| Crystal | System | Theory | Remark | ΔE_rxn per atom removed (overall reaction) [eV] |
|---|---|---|---|---|
| m-ZrO2(-111) fluorinated to 18.0 F per nm² | reaction Zr* + 4 F* + Hacnac(g) → Zr vacancy + ZrF3(acnac)(g) + HF(g) (acnac = 4-iminopent-2-en-2-olate) at a top Zr atom (originally bonded to 6 F; already out on the surface, 6.4 Å from its lattice site), on a reconstructed surface, cell area 1.33 nm² | rev-vdW-DF2//r²SCAN+rVV10 | r2SCAN+rVV10 missed its lab check on which materials etch; the surface has many rebuilt forms, and lower ones may exist; the surface is metastable, as it has a lower form | 1.95 |
| α-AlF3(01-12) at its sixfold site | reaction Al* + 3 F* + SiH4(g) → Al vacancy + AlHF2(g) + SiH3F(g) at a top Al atom (originally bonded to 6 F), 1.92 nm² cell | HSE06-D3(BJ)//r²SCAN+rVV10 | r2SCAN+rVV10 missed its lab check on which materials etch | 5.74 |